Simulation summary

[HISS] SiO2/Si(110) interface, Si dangling bond (backed by three Si, a centre of the Pb family) near the interface, 0.8 angstroms inside the silicon from interface 2 (remark: one site in one model; one charge is only metastable; the same calculation in HSE06 failed its lab check): defect level (0/-1) above E_V of silicon = 1.47 eV